Relaxed structures from a DFT study of the reaction O-H* + Si2Cl6 + NH3 → O-Si(SiCl3)Cl2* + NH3·HCl (first ligand exchange; SiCl3 = trichlorosilyl) on α-cristobalite SiO2(101) with 4.9 single silanols per nm²

They can include metastable forms, forms that only their symmetry keeps from distorting, and reference structures, such as a clean host or a free molecule. Many lattices were held, and may come from another functional. Learned potentials proposed many of the starting structures, and made any amorphous part.

A slab (6 Cl, 19 H, 1 N, 64 O and 34 Si atoms), relaxed in r2SCAN+rVV10 with the first 40 atoms held:
124
Lattice="12.8567 0 0 -2.0524 12.6918 0 0 0 27.5" pbc="T T F"
H 7.08 2.814 6
H 3.353 5.987 6
H -0.375 9.16 6
H 8.755 12.333 6
H 1.73 0.184 6.474
H 10.859 3.357 6.474
H 7.132 6.53 6.474
H 3.405 9.703 6.474
O 5.86 1.102 7.332
O 2.133 4.275 7.332
O 11.262 7.448 7.332
O 7.535 10.621 7.332
Si 6.589 2.542 7.355
Si 2.862 5.715 7.355
Si -0.866 8.888 7.355
Si 8.264 12.061 7.355
Si 2.254 0.295 7.843
O 9.267 0.518 7.773
Si 11.383 3.467 7.843
O 5.539 3.691 7.773
Si 7.656 6.64 7.843
O 1.812 6.864 7.773
Si 3.929 9.813 7.843
O 10.941 10.037 7.773
O 0 2.816 7.898
O 9.129 5.989 7.898
O 5.402 9.162 7.898
O 1.675 12.335 7.898
Si 5.232 0.017 8.345
O 2.383 1.84 8.29
Si 1.505 3.19 8.345
O 11.512 5.013 8.29
Si 10.634 6.363 8.345
O 7.785 8.186 8.29
Si 6.907 9.536 8.345
O 4.058 11.358 8.29
O 7.806 2.577 8.414
O 4.078 5.75 8.414
O 0.351 8.923 8.414
O 9.481 12.096 8.414
Si 9.105 1.723 8.838
Si 5.38 4.891 8.848
O 10.411 2.673 8.865
O 6.68 5.849 8.865
Si 1.651 8.067 8.859
O 2.955 9.02 8.866
Si 10.773 11.238 8.852
O -0.772 12.185 8.868
O 5.278 0.619 9.841
O 1.559 3.787 9.845
O 10.685 7.007 9.822
O 6.898 10.179 9.829
O 8.879 1.141 10.317
O 5.206 4.282 10.335
O 10.504 10.687 10.347
O 1.466 7.517 10.37
O 9.284 5.271 11.19
Si 4.647 0.353 11.299
O 0.18 2.07 11.286
Si 0.941 3.499 11.304
Si 10.039 6.702 11.263
O 5.521 8.486 11.274
Si 6.279 9.92 11.298
O 1.784 11.638 11.276
O 3.617 1.562 11.622
O -0.096 4.69 11.642
O 8.994 7.874 11.629
O 5.253 11.087 11.716
Si 9.425 1.311 11.823
Si 5.737 4.488 11.85
O 10.886 0.63 11.949
Si 1.951 7.676 11.911
O -0.331 10.166 11.918
Si 11.048 10.806 11.865
O 7.213 3.874 12.07
O 3.433 7.072 12.113
O 9.608 2.868 12.238
O 5.833 6.053 12.212
Si 8.76 4.239 12.332
O 5.781 0.36 12.444
Si 12.392 1.04 12.354
O 2.099 3.506 12.438
O 11.204 6.699 12.385
Si 4.987 7.419 12.37
O 2.02 9.225 12.385
O 7.487 9.916 12.375
Si 1.164 10.596 12.351
O -1.677 12.346 12.365
O 8.388 0.576 12.791
Si 3.456 2.69 12.773
O 4.716 3.702 12.828
Si -0.338 5.835 12.762
O 0.93 6.835 12.845
Si 8.766 9.014 12.758
O 10.062 9.98 12.848
Si 5.084 12.241 12.861
O 12.473 1.817 13.787
O 8.958 4.944 13.792
O 1.213 11.23 13.849
O 5.165 8.001 13.878
H 1.016 12.168 13.97
O 3.297 1.954 14.22
H 9.846 4.873 14.174
O -0.674 5.12 14.188
H 6.067 8.198 14.169
O 8.393 8.306 14.178
H -0.32 4.228 14.303
H 8.702 7.401 14.308
O 5.046 11.713 14.36
H 12.02 1.417 14.537
H 4.056 2.009 14.807
H 4.392 11.029 14.768
H 3.734 9.054 15.033
H 2.489 10.135 15.161
Cl 7.463 2.147 15.415
N 3.448 9.943 15.434
Cl 7.999 12.619 15.449
H 3.487 9.863 16.444
Si 8.643 0.93 16.534
Cl 10.963 3.578 16.795
Cl 5.482 12.317 17.622
Si 9.837 2.328 17.957
Cl 8.584 3.439 19.108
Cl 11.074 1.243 19.154

A slab (6 Cl, 19 H, 1 N, 64 O and 34 Si atoms), relaxed in r2SCAN+rVV10 with the first 40 atoms held:
124
Lattice="12.8567 0 0 -2.0524 12.6918 0 0 0 27.5" pbc="T T F"
H 7.08 2.814 6
H 3.353 5.987 6
H -0.375 9.16 6
H 8.755 12.333 6
H 1.73 0.184 6.474
H 10.859 3.357 6.474
H 7.132 6.53 6.474
H 3.405 9.703 6.474
O 5.86 1.102 7.332
O 2.133 4.275 7.332
O 11.262 7.448 7.332
O 7.535 10.621 7.332
Si 6.589 2.542 7.355
Si 2.862 5.715 7.355
Si -0.866 8.888 7.355
Si 8.264 12.061 7.355
Si 2.254 0.295 7.843
O 9.267 0.518 7.773
Si 11.383 3.467 7.843
O 5.539 3.691 7.773
Si 7.656 6.64 7.843
O 1.812 6.864 7.773
Si 3.929 9.813 7.843
O 10.941 10.037 7.773
O 0 2.816 7.898
O 9.129 5.989 7.898
O 5.402 9.162 7.898
O 1.675 12.335 7.898
Si 5.232 0.017 8.345
O 2.383 1.84 8.29
Si 1.505 3.19 8.345
O 11.512 5.013 8.29
Si 10.634 6.363 8.345
O 7.785 8.186 8.29
Si 6.907 9.536 8.345
O 4.058 11.358 8.29
O 7.806 2.577 8.414
O 4.078 5.75 8.414
O 0.351 8.923 8.414
O 9.481 12.096 8.414
Si 9.107 1.726 8.835
Si 5.376 4.891 8.843
O 10.411 2.675 8.866
O 6.679 5.848 8.867
Si 1.653 8.067 8.851
O 2.954 9.024 8.868
Si 10.774 11.237 8.857
O -0.77 12.183 8.869
O 5.291 0.619 9.838
O 10.705 6.984 9.831
O 6.869 10.19 9.832
O 1.56 3.776 9.852
O 8.894 1.145 10.317
O 5.152 4.283 10.318
O 1.482 7.499 10.357
O 10.522 10.679 10.354
O 9.281 5.285 11.229
O 1.773 11.631 11.247
Si 4.637 0.346 11.281
O 0.21 2.048 11.299
Si 0.965 3.48 11.325
Si 10.086 6.686 11.29
O 5.555 8.459 11.273
Si 6.311 9.894 11.319
O 3.625 1.553 11.613
O 9.054 7.873 11.639
O -0.065 4.67 11.682
Si 9.462 1.337 11.813
Si 5.742 4.438 11.814
O 5.279 11.025 11.847
O 10.906 0.633 11.943
O 7.212 3.788 11.907
Si 1.98 7.652 11.888
O -0.314 10.148 11.94
Si 11.061 10.793 11.877
O 3.466 7.052 12.103
O 9.624 2.883 12.249
O 5.873 6.004 12.2
Si 8.719 4.222 12.312
Si 5.027 7.364 12.341
O 2.073 9.213 12.344
Si 1.19 10.569 12.317
O 5.776 0.31 12.422
Si 12.414 1.027 12.372
O 11.251 6.668 12.406
O 7.531 9.885 12.365
O -1.659 12.329 12.37
O 2.124 3.478 12.459
O 8.402 0.614 12.774
Si 3.479 2.66 12.795
O 4.737 3.678 12.818
Si -0.287 5.814 12.811
O 0.965 6.85 12.843
Si 8.805 8.992 12.78
O 10.096 9.963 12.873
Si 5.108 12.291 12.851
O 12.491 1.79 13.804
O 8.797 4.951 13.762
O 1.332 11.154 13.838
O 5.216 7.954 13.861
H 1.101 12.075 14.023
O 3.371 1.897 14.223
H 6.134 8.071 14.159
O 8.393 8.261 14.175
H -0.352 4.205 14.349
O -0.483 5.157 14.272
H 8.761 7.381 14.33
O 5.027 11.855 14.42
H 11.945 1.47 14.533
H 8.947 4.391 14.536
H 4.195 1.871 14.733
H 3.922 8.905 14.707
H 2.529 9.911 14.772
H 4.057 10.558 14.923
N 3.466 9.723 15.146
Cl 6.577 1.789 15.225
Cl 7.676 11.756 15.257
Si 7.832 0.009 15.721
Cl 10.151 2.807 15.886
H 3.438 9.625 16.158
Si 9.04 1.507 17.107
Cl 4.845 11.657 17.285
Cl 10.418 0.618 18.334
Cl 7.908 2.712 18.315

A slab (6 Cl, 19 H, 1 N, 64 O and 34 Si atoms), relaxed in r2SCAN+rVV10 with the first 40 atoms held:
124
Lattice="12.8567 0 0 -2.0524 12.6918 0 0 0 27.5" pbc="T T F"
H 7.08 2.814 6
H 3.353 5.987 6
H -0.375 9.16 6
H 8.755 12.333 6
H 1.73 0.184 6.474
H 10.859 3.357 6.474
H 7.132 6.53 6.474
H 3.405 9.703 6.474
O 5.86 1.102 7.332
O 2.133 4.275 7.332
O 11.262 7.448 7.332
O 7.535 10.621 7.332
Si 6.589 2.542 7.355
Si 2.862 5.715 7.355
Si -0.866 8.888 7.355
Si 8.264 12.061 7.355
Si 2.254 0.295 7.843
O 9.267 0.518 7.773
Si 11.383 3.467 7.843
O 5.539 3.691 7.773
Si 7.656 6.64 7.843
O 1.812 6.864 7.773
Si 3.929 9.813 7.843
O 10.941 10.037 7.773
O 0 2.816 7.898
O 9.129 5.989 7.898
O 5.402 9.162 7.898
O 1.675 12.335 7.898
Si 5.232 0.017 8.345
O 2.383 1.84 8.29
Si 1.505 3.19 8.345
O 11.512 5.013 8.29
Si 10.634 6.363 8.345
O 7.785 8.186 8.29
Si 6.907 9.536 8.345
O 4.058 11.358 8.29
O 7.806 2.577 8.414
O 4.078 5.75 8.414
O 0.351 8.923 8.414
O 9.481 12.096 8.414
Si 10.782 11.239 8.849
Si 9.106 1.717 8.852
O 10.406 2.677 8.865
Si 5.377 4.894 8.857
O 6.683 5.846 8.866
Si 1.647 8.065 8.85
O 2.955 9.015 8.868
O -0.774 12.197 8.865
O 5.265 0.645 9.832
O 1.537 3.834 9.822
O 10.622 7.005 9.83
O 6.95 10.159 9.828
O 8.93 1.11 10.339
O 1.4 7.498 10.342
O 10.605 10.66 10.347
O 5.174 4.351 10.367
O 0.055 2.175 11.215
O 1.762 11.649 11.231
Si 4.605 0.373 11.274
Si 0.858 3.582 11.257
O 9.203 5.353 11.29
Si 9.986 6.772 11.293
O 5.477 8.507 11.257
Si 6.268 9.923 11.266
O 3.586 1.582 11.612
O -0.153 4.79 11.595
O 5.244 11.137 11.552
O 8.971 7.971 11.678
Si 9.398 1.327 11.875
Si 5.644 4.54 11.908
Si 1.923 7.67 11.863
Si 11.092 10.89 11.874
O 3.394 7.028 11.998
O 7.117 3.922 12.122
O -0.306 10.253 12.134
O 10.877 0.736 12.151
O 9.492 2.9 12.216
O -1.627 12.46 12.228
O 5.752 6.093 12.349
O 2.071 9.228 12.277
O 5.748 0.362 12.419
Si 12.425 1.129 12.359
O 2.013 3.569 12.39
Si 8.665 4.275 12.378
O 11.173 6.787 12.39
Si 4.905 7.468 12.369
O 7.419 9.948 12.403
Si 1.246 10.615 12.375
Si 3.339 2.713 12.747
O 8.363 0.527 12.826
O 4.599 3.722 12.839
Si -0.381 5.905 12.751
O 0.901 6.888 12.845
Si 8.77 9.135 12.792
O 10.017 10.16 12.832
Si 5.04 12.208 12.761
O -0.194 1.807 13.826
O 5.06 8.12 13.849
O 1.473 11.305 13.837
O 8.869 4.874 13.881
H 4.846 9.056 13.968
H 0.723 1.789 14.143
H 9.785 5.05 14.148
O 4.806 11.42 14.15
O 2.989 1.993 14.169
O -0.737 5.174 14.161
H 2.368 11.237 14.198
H 3.357 1.114 14.319
H -0.419 4.274 14.295
O 8.633 8.562 14.304
H 8.04 7.817 14.464
H 5.636 11.328 14.757
Cl 6.654 2.373 15.068
H 7.618 11.982 15.245
H 7.535 10.349 15.322
N 7.034 11.207 15.547
Cl 9.96 2.28 15.602
Cl 6.637 6.091 15.9
Si 8.145 2.806 16.372
H 6.965 11.267 16.558
Cl 9.869 5.973 16.737
Si 8.053 5.086 16.965
Cl 7.868 1.672 18.048
Cl 7.534 5.191 18.933

A slab (6 Cl, 19 H, 1 N, 64 O and 34 Si atoms), relaxed in r2SCAN+rVV10 with the first 40 atoms held:
124
Lattice="12.8567 0 0 -2.0524 12.6918 0 0 0 27.5" pbc="T T F"
H 7.08 2.814 6
H 3.353 5.987 6
H -0.375 9.16 6
H 8.755 12.333 6
H 1.73 0.184 6.474
H 10.859 3.357 6.474
H 7.132 6.53 6.474
H 3.405 9.703 6.474
O 5.86 1.102 7.332
O 2.133 4.275 7.332
O 11.262 7.448 7.332
O 7.535 10.621 7.332
Si 6.589 2.542 7.355
Si 2.862 5.715 7.355
Si -0.866 8.888 7.355
Si 8.264 12.061 7.355
Si 2.254 0.295 7.843
O 9.267 0.518 7.773
Si 11.383 3.467 7.843
O 5.539 3.691 7.773
Si 7.656 6.64 7.843
O 1.812 6.864 7.773
Si 3.929 9.813 7.843
O 10.941 10.037 7.773
O 0 2.816 7.898
O 9.129 5.989 7.898
O 5.402 9.162 7.898
O 1.675 12.335 7.898
Si 5.232 0.017 8.345
O 2.383 1.84 8.29
Si 1.505 3.19 8.345
O 11.512 5.013 8.29
Si 10.634 6.363 8.345
O 7.785 8.186 8.29
Si 6.907 9.536 8.345
O 4.058 11.358 8.29
O 7.806 2.577 8.414
O 4.078 5.75 8.414
O 0.351 8.923 8.414
O 9.481 12.096 8.414
Si 9.106 1.718 8.854
O 10.407 2.676 8.865
Si 5.377 4.894 8.855
O 6.683 5.846 8.866
Si 1.646 8.065 8.85
O 2.955 9.014 8.868
Si 10.782 11.239 8.85
O -0.774 12.196 8.865
O 5.263 0.644 9.832
O 1.534 3.834 9.822
O 10.643 7.011 9.824
O 6.943 10.153 9.833
O 1.397 7.494 10.34
O 10.604 10.66 10.349
O 8.932 1.131 10.35
O 5.166 4.348 10.362
O 0.068 2.164 11.221
O 9.215 5.338 11.246
O 1.768 11.643 11.233
Si 4.604 0.371 11.275
Si 0.863 3.577 11.261
Si 9.993 6.758 11.276
O 5.472 8.51 11.276
Si 6.273 9.92 11.278
O 3.58 1.576 11.615
O -0.156 4.778 11.607
O 8.97 7.956 11.642
O 5.262 11.141 11.579
Si 9.398 1.345 11.888
Si 5.648 4.534 11.899
Si 1.922 7.662 11.862
Si 11.091 10.881 11.878
O 3.391 7.016 11.992
O 7.125 3.92 12.093
O -0.303 10.25 12.133
O 10.875 0.745 12.161
O -1.639 12.449 12.245
O 9.5 2.914 12.251
O 5.755 6.086 12.343
O 2.073 9.22 12.276
O 5.747 0.367 12.419
Si 12.426 1.127 12.368
O 2.024 3.574 12.387
Si 8.668 4.292 12.365
O 11.167 6.777 12.386
Si 4.899 7.456 12.375
O 7.434 9.932 12.408
Si 1.249 10.608 12.377
Si 3.344 2.711 12.747
O 8.358 0.548 12.837
O 4.614 3.709 12.837
Si -0.385 5.899 12.756
O 0.897 6.883 12.844
Si 8.78 9.102 12.773
O 10.023 10.133 12.832
Si 5.039 12.223 12.776
O -0.188 1.81 13.832
O 8.837 4.958 13.84
O 1.477 11.294 13.84
O 5.042 8.088 13.863
H 4.796 9.013 13.994
H 0.728 1.787 14.149
O 2.988 2.003 14.172
H 9.743 5.065 14.165
O -0.745 5.179 14.171
H 2.374 11.238 14.198
O 4.796 11.46 14.175
H 3.384 1.141 14.347
H -0.415 4.285 14.314
H 8.201 7.617 14.344
O 8.645 8.469 14.264
H 5.645 11.277 14.737
H 7.71 11.686 15.029
Cl 6.674 2.604 15.171
H 7.445 10.096 15.295
N 7.061 11.027 15.449
Cl 9.947 2.022 15.603
H 7.067 11.207 16.448
Si 8.164 2.377 16.523
Cl 9.118 5.866 16.97
Cl 7.715 0.783 17.722
Si 8.367 4.235 17.922
Cl 6.535 4.677 18.679
Cl 9.629 3.722 19.434

A slab (6 Cl, 19 H, 1 N, 64 O and 34 Si atoms), relaxed in r2SCAN+rVV10 with the first 40 atoms held:
124
Lattice="12.8567 0 0 -2.0524 12.6918 0 0 0 27.5" pbc="T T F"
H 7.08 2.814 6
H 3.353 5.987 6
H -0.375 9.16 6
H 8.755 12.333 6
H 1.73 0.184 6.474
H 10.859 3.357 6.474
H 7.132 6.53 6.474
H 3.405 9.703 6.474
O 5.86 1.102 7.332
O 2.133 4.275 7.332
O 11.262 7.448 7.332
O 7.535 10.621 7.332
Si 6.589 2.542 7.355
Si 2.862 5.715 7.355
Si -0.866 8.888 7.355
Si 8.264 12.061 7.355
Si 2.254 0.295 7.843
O 9.267 0.518 7.773
Si 11.383 3.467 7.843
O 5.539 3.691 7.773
Si 7.656 6.64 7.843
O 1.812 6.864 7.773
Si 3.929 9.813 7.843
O 10.941 10.037 7.773
O 0 2.816 7.898
O 9.129 5.989 7.898
O 5.402 9.162 7.898
O 1.675 12.335 7.898
Si 5.232 0.017 8.345
O 2.383 1.84 8.29
Si 1.505 3.19 8.345
O 11.512 5.013 8.29
Si 10.634 6.363 8.345
O 7.785 8.186 8.29
Si 6.907 9.536 8.345
O 4.058 11.358 8.29
O 7.806 2.577 8.414
O 4.078 5.75 8.414
O 0.351 8.923 8.414
O 9.481 12.096 8.414
Si 9.103 1.723 8.84
O 10.411 2.671 8.867
Si 5.38 4.892 8.853
O 6.681 5.851 8.864
Si 1.649 8.064 8.85
O 2.954 9.018 8.868
Si 10.779 11.239 8.857
O -0.773 12.193 8.866
O 5.257 0.647 9.828
O 1.549 3.8 9.84
O 10.678 7.011 9.821
O 6.909 10.171 9.831
O 8.866 1.145 10.323
O 1.44 7.465 10.338
O 5.21 4.311 10.351
O 10.578 10.683 10.363
O 9.264 5.306 11.213
Si 4.609 0.411 11.282
O 0.153 2.144 11.324
Si 0.938 3.56 11.312
Si 10.024 6.734 11.264
O 5.488 8.514 11.286
Si 6.274 9.93 11.294
O 1.745 11.702 11.28
O 3.605 1.627 11.621
O -0.09 4.767 11.634
O 8.987 7.918 11.618
O 5.26 11.127 11.671
Si 9.425 1.335 11.824
O 10.886 0.665 11.944
Si 5.715 4.524 11.877
Si 1.947 7.676 11.859
Si 11.081 10.842 11.897
O 7.191 3.908 12.103
O 3.413 7.034 12.071
O -0.299 10.223 12.076
O 9.581 2.891 12.233
O 5.829 6.093 12.246
O 2.078 9.238 12.229
Si 8.741 4.267 12.349
O 5.785 0.429 12.391
Si 12.388 1.08 12.369
O 2.097 3.595 12.437
O 11.186 6.749 12.39
Si 4.945 7.437 12.371
O 7.462 9.931 12.392
Si 1.243 10.621 12.382
O -1.677 12.394 12.355
O 8.404 0.574 12.809
Si 3.429 2.733 12.799
O 4.68 3.758 12.847
Si -0.346 5.898 12.762
Si 8.765 9.048 12.76
O 10.047 10.033 12.847
Si 5.066 12.297 12.779
O 0.913 6.917 12.855
O 12.454 1.816 13.824
O 8.961 4.952 13.815
O 5.036 8.061 13.875
O 1.514 11.239 13.852
O 3.271 2.025 14.243
H 9.865 4.911 14.161
O -0.685 5.193 14.192
H 5.915 8.308 14.193
O 8.425 8.339 14.185
H 3.276 1.062 14.274
H 8.702 7.422 14.297
O 4.905 11.7 14.285
H -0.283 4.331 14.353
H 1.825 10.531 14.517
H 3.992 11.513 14.535
H 12.191 1.29 14.586
H 3.349 8.924 14.965
H 1.809 8.456 15.222
Cl 8.211 12.057 15.179
N 2.457 9.229 15.356
Cl 8.214 1.991 15.69
H 2.59 9.334 16.357
Si 9.107 0.375 16.523
Cl 5.718 9.707 16.866
Cl 3.557 12.233 17.149
Si 5.473 11.625 17.504
Cl 10.363 1.042 17.987
Cl 5.751 11.651 19.521

A slab (6 Cl, 19 H, 1 N, 64 O and 34 Si atoms), relaxed in r2SCAN+rVV10 with the first 40 atoms held:
124
Lattice="12.8567 0 0 -2.0524 12.6918 0 0 0 27.5" pbc="T T F"
H 7.08 2.814 6
H 3.353 5.987 6
H -0.375 9.16 6
H 8.755 12.333 6
H 1.73 0.184 6.474
H 10.859 3.357 6.474
H 7.132 6.53 6.474
H 3.405 9.703 6.474
O 5.86 1.102 7.332
O 2.133 4.275 7.332
O 11.262 7.448 7.332
O 7.535 10.621 7.332
Si 6.589 2.542 7.355
Si 2.862 5.715 7.355
Si -0.866 8.888 7.355
Si 8.264 12.061 7.355
Si 2.254 0.294 7.843
O 9.266 0.518 7.774
Si 11.383 3.467 7.843
O 5.539 3.691 7.774
Si 7.656 6.64 7.843
O 1.812 6.864 7.774
Si 3.929 9.813 7.843
O 10.942 10.037 7.774
O 0 2.816 7.898
O 9.129 5.989 7.898
O 5.402 9.162 7.898
O 1.675 12.335 7.898
Si 5.232 0.017 8.345
O 2.383 1.84 8.29
Si 1.505 3.19 8.345
O 11.512 5.013 8.29
Si 10.634 6.363 8.345
O 7.785 8.186 8.29
Si 6.907 9.536 8.345
O 4.058 11.358 8.29
O 7.806 2.577 8.414
O 4.078 5.75 8.414
O 0.351 8.923 8.414
O 9.48 12.096 8.414
Si 9.107 1.717 8.852
O 10.406 2.678 8.865
Si 5.377 4.892 8.852
O 6.68 5.848 8.866
Si 1.65 8.065 8.852
O 2.955 9.019 8.868
Si 10.783 11.239 8.851
O -0.775 12.198 8.866
O 5.252 0.671 9.817
O 1.531 3.841 9.821
O 10.635 7.012 9.827
O 6.907 10.174 9.828
O 8.942 1.112 10.34
O 5.18 4.303 10.344
O 1.438 7.483 10.344
O 10.617 10.657 10.351
O 0.041 2.213 11.238
O 1.749 11.708 11.246
Si 4.584 0.436 11.261
Si 0.848 3.617 11.259
O 9.165 5.395 11.275
Si 9.972 6.798 11.279
O 5.467 8.557 11.309
Si 6.237 9.981 11.283
O 3.557 1.646 11.58
O -0.157 4.838 11.581
O 8.978 8.02 11.641
O 5.235 11.203 11.603
Si 9.406 1.362 11.872
Si 5.654 4.534 11.876
Si 1.935 7.7 11.871
Si -1.755 10.905 11.879
O 7.122 3.91 12.126
O 3.397 7.059 12.086
O 10.874 0.76 12.177
O 9.522 2.943 12.174
O 5.785 6.102 12.222
O 2.075 9.267 12.225
O -0.295 10.29 12.168
O -1.637 12.48 12.211
O 5.738 0.477 12.389
Si 12.425 1.15 12.373
O 2.001 3.623 12.396
Si 8.665 4.295 12.36
O 11.14 6.808 12.401
Si 4.929 7.465 12.387
O 7.426 10.024 12.389
Si 1.264 10.652 12.385
Si 3.33 2.76 12.735
Si -0.39 5.946 12.742
O 8.355 0.605 12.835
O 4.597 3.761 12.831
O 0.879 6.942 12.84
Si 8.75 9.175 12.753
O 10.03 10.16 12.839
Si 5.008 12.312 12.78
O -0.17 1.8 13.847
O 8.897 4.889 13.864
O 5.054 8.052 13.892
O 1.533 11.308 13.851
H 0.753 1.783 14.145
H 9.829 4.973 14.125
O 2.982 2.034 14.154
O -0.752 5.216 14.153
H 5.942 8.249 14.212
O 8.391 8.555 14.219
H 2.444 11.246 14.181
O 4.697 11.641 14.205
H 3.414 1.192 14.342
H -0.335 4.369 14.348
H 8.919 7.836 14.586
H 5.502 11.381 14.765
H 7.578 11.892 15.124
Cl 6.737 2.439 15.151
H 7.447 10.282 15.361
N 6.983 11.172 15.527
Cl 10.051 2.393 15.63
Cl 6.538 6.058 15.962
Si 8.244 2.917 16.416
H 6.971 11.33 16.53
Cl 9.817 6.243 16.554
Si 8.093 5.21 16.952
Cl 8.009 1.838 18.133
Cl 7.755 5.385 18.953

A slab (5 Cl, 15 H, 64 O and 34 Si atoms), relaxed in r2SCAN+rVV10 with the first 40 atoms held:
118
Lattice="12.8567 0 0 -2.0524 12.6918 0 0 0 27.5" pbc="T T F"
H 7.08 2.814 6
H 3.353 5.987 6
H -0.375 9.16 6
H 8.755 12.333 6
H 1.73 0.184 6.474
H 10.859 3.357 6.474
H 7.132 6.53 6.474
H 3.405 9.703 6.474
O 5.86 1.102 7.332
O 2.133 4.275 7.332
O 11.262 7.448 7.332
O 7.535 10.621 7.332
Si 6.589 2.542 7.355
Si 2.862 5.715 7.355
Si -0.866 8.888 7.355
Si 8.264 12.061 7.355
Si 2.254 0.295 7.843
O 9.267 0.518 7.773
Si 11.383 3.467 7.843
O 5.539 3.691 7.773
Si 7.656 6.64 7.843
O 1.812 6.864 7.773
Si 3.929 9.813 7.843
O 10.941 10.037 7.773
O 0 2.816 7.898
O 9.129 5.989 7.898
O 5.402 9.162 7.898
O 1.675 12.335 7.898
Si 5.232 0.017 8.345
O 2.383 1.84 8.29
Si 1.505 3.19 8.345
O 11.512 5.013 8.29
Si 10.634 6.363 8.345
O 7.785 8.186 8.29
Si 6.907 9.536 8.345
O 4.058 11.358 8.29
O 7.806 2.577 8.414
O 4.078 5.75 8.414
O 0.351 8.923 8.414
O 9.481 12.096 8.414
Si 9.109 1.723 8.848
O 10.409 2.678 8.864
Si 5.378 4.892 8.854
O 6.68 5.848 8.865
Si 1.649 8.066 8.855
O 2.955 9.02 8.867
Si 10.778 11.237 8.853
O -0.773 12.191 8.867
O 5.245 0.637 9.835
O 1.535 3.834 9.823
O 10.668 7.013 9.818
O 6.918 10.157 9.835
O 5.186 4.307 10.349
O 10.556 10.666 10.347
O 8.941 1.154 10.351
O 1.437 7.506 10.357
O 0.111 2.149 11.241
O 9.177 5.366 11.212
Si 4.579 0.398 11.281
Si 0.87 3.58 11.265
Si 9.983 6.771 11.253
O 5.461 8.528 11.304
Si 6.265 9.931 11.291
O 1.728 11.681 11.28
O 3.572 1.615 11.613
O -0.166 4.773 11.596
O 8.975 7.986 11.581
O 5.265 11.165 11.605
Si 9.432 1.401 11.875
Si 5.668 4.526 11.882
Si 1.919 7.681 11.895
Si 11.056 10.854 11.876
O 10.889 0.771 12.148
O 7.143 3.916 12.121
O 3.389 7.055 12.094
O -0.334 10.21 12.06
O 9.548 2.967 12.239
O 5.779 6.09 12.252
O 2.036 9.24 12.322
O -1.654 12.417 12.264
O 5.75 0.418 12.4
Si 12.446 1.116 12.384
O 2.031 3.616 12.393
Si 8.682 4.325 12.359
O 11.138 6.766 12.386
Si 4.922 7.454 12.402
O 7.43 9.954 12.413
Si 1.194 10.616 12.383
Si -0.404 5.894 12.745
Si 5.06 12.31 12.721
O 8.356 0.641 12.815
Si 3.348 2.747 12.754
O 4.626 3.734 12.838
O 0.87 6.886 12.839
Si 8.749 9.08 12.759
O 10.014 10.087 12.847
O -0.17 1.8 13.845
O 8.901 5.024 13.817
O 1.369 11.342 13.832
O 5.035 8.065 13.897
H 0.741 1.762 14.176
O 2.989 2.037 14.175
H 9.795 4.949 14.183
O -0.766 5.168 14.157
H 8.705 7.396 14.238
O 8.447 8.324 14.164
O 4.9 11.601 14.17
H -0.383 4.298 14.323
H 5.912 8.259 14.251
H 3.426 1.201 14.377
H 1.809 10.861 14.539
Cl 6.603 2.456 15.37
Cl 9.816 1.639 15.691
Si 5.248 11.72 15.737
Cl 6.719 10.406 16.221
Si 7.922 1.208 16.3
Cl 3.542 11.232 16.757
Cl 7.804 1.462 18.314
